Computed values

| Crystal | Space group | Method | Calculated band gap [eV] |
|---|---|---|---|
| CrRh4NiZn2 | P4/mmm | r2SCAN | 0.00 |